DFT results

4H-SiC (P6$_{3}$mc, #186), As atom occupying a Si lattice site paired with a vanadium atom occupying a Si lattice site, 4H polytype, charge +1, spin 1/2, on the hexagonal site of Si and the quasi-cubic site of Si, about Cs symmetry, nucleus: Si with 4 C at 1.87 to 1.90 Å, 3.04 Å from the atom with the most spin | DD-PBE0 on HSE06 geometries (remark: the isotropic part lacks core polarization) | ²⁹Si isotropic hyperfine coupling constant -42.6 MHz | anisotropic part b of the silicon-29 hyperfine interaction (where A∥ = a + 2b) -2.56 MHz
c-Si, Au–Se complex (Au$_{Si}$–Se$_{Si}$), charge +2, spin 1/2, about Cs symmetry, nucleus: Si with 4 Si at 2.35 to 2.36 Å, 3.74 Å from the atom with the most spin | DD-PBE0 on HSE06 geometries (remark: the isotropic part lacks core polarization) | ²⁹Si isotropic hyperfine coupling constant -8.82 MHz | anisotropic part b of the silicon-29 hyperfine interaction (where A∥ = a + 2b) -3.30 MHz
beta-Si3N4 (P63/m), C on Si's site next to Ti on Si's site, charge -1, spin 1/2, about Cs symmetry, nucleus: Si with 4 N at 1.71 to 1.73 Å, 3.15 Å from the atom with the most spin | HSE06 (remark: the isotropic part lacks core polarization) | ²⁹Si isotropic hyperfine coupling constant -7.59 MHz | anisotropic part b of the silicon-29 hyperfine interaction (where A∥ = a + 2b) -0.76 MHz
zircon-type HfSiO$_{4}$, F–N complex (F$_{O}$–N$_{O}$), charge -1, spin 1/2, about Cs symmetry, nucleus: Si with 1 N at 1.63 Å, 2 O at 1.65 Å and 1 Si at 2.64 Å, with the most spin | r2SCAN on HSE06 geometries (remark: this charge is never the stable one; the isotropic part lacks core polarization) | ²⁹Si isotropic hyperfine coupling constant -540 MHz | anisotropic part b of the silicon-29 hyperfine interaction (where A∥ = a + 2b) -45.9 MHz